Computed values

compound	symmetry	functional	result
spinel AlO4V2(001) surface	Fd-3m	DFT (r2SCAN)	E_ads(H) from r2SCAN -0.83 eV; E_ads(N) from r2SCAN -1.39 eV; r2SCAN adsorption energy of H relative to that of N 0.556 eV
AuCu4Tb(111) surface	F-43m	DFT (r2SCAN)	E_ads(H) from r2SCAN -0.55 eV; E_ads(S) from r2SCAN -2.66 eV; r2SCAN adsorption energy of H relative to that of S 2.11 eV
Pd4Si	Cmmm	DFT (r2SCAN)	E_ads(H) from r2SCAN -0.45 eV
B2FeV2(201) surface	P4/mbm	DFT (r2SCAN)	E_ads(H) from r2SCAN -0.86 eV; E_ads(S) from r2SCAN -2.49 eV; r2SCAN adsorption energy of H relative to that of S 1.63 eV